The reaction [C3H7O]* + HfCp(NMe2)3 → NMe2* + [C3H7O]Hf(C5H5)(NMe2)2 (HfCp(NMe2)3 = (cyclopentadienyl)tris(dimethylamido)hafnium) at a full inhibitor layer of isopropanol (bound by iPrOH → C3H7O* + ½ H2; 3.4 per nm²) on bare Cu(111) slab (lateral cell area 1.48 nm², under 10 Pa of gas) was studied in transition-state theory on rev-vdW-DF2//r2SCAN+rVV10 (remark: not checked against measurements; an unconfirmed saddle; with estimated vibrations), where its log10 of the rate constant from the adsorbed state in s⁻¹ at 250 °C equals -4.9.
The reaction Ru(dmbd)(CO)2* + H2 → Ru(dmbd)(CO)(H2)* + CO on a-HfO2 (OH coverage 6.7 nm⁻²) after Ru(dmbd)(CO)3(g) → Ru(dmbd)(CO)2(ads) + CO(g) (lateral cell area 1.19 nm², under 10 Pa of gas) was studied in transition-state theory on optB88-vdW//r2SCAN+rVV10 (remark: not checked against measurements; one patch of a glass that a learned potential made; the ligand could probably leave far faster unaided; the precursor's own reaction is doubtful; with estimated vibrations), where its log10 of the rate constant from the adsorbed state in s⁻¹ at 250 °C equals -3.9.
The reaction HfCp(OMe)3 → Hf(C5H5)(OMe)2* + OMe* (HfCp(OMe)3 = (cyclopentadienyl)trimethoxohafnium) at a full inhibitor layer of aniline (bound by aniline → C6H6N* + ½ H2; 2.7 per nm²) on bare W(110) (1.48 nm² cell, gas at 10 Pa) was studied in transition-state theory on rev-vdW-DF2//r2SCAN+rVV10 (remark: not checked against measurements; from a constrained structure, not a true saddle; with estimated vibrations), where its log10 of the rate constant from the adsorbed state in s⁻¹ at 250 °C equals -21.1.
The reaction HfCl4 → HfCl3* + Cl* at a full inhibitor layer of (dimethylamino)trimethylsilane (bound by SiMe3(NMe2) → SiC3H9* + C2H6N*; 0.7 per nm²) on SiO2 (amorphous, dried, strained exposed Si, 1.4 free OH/nm²) (lateral cell area 1.45 nm², under 10 Pa of gas) was studied in transition-state theory on HSE06-D3(BJ)//r2SCAN+rVV10 (remark: not checked against measurements; one patch of a glass that a learned potential made; the slab has a lower form; with estimated vibrations), where its log10 of the rate constant from the adsorbed state in s⁻¹ at 250 °C equals 5.0.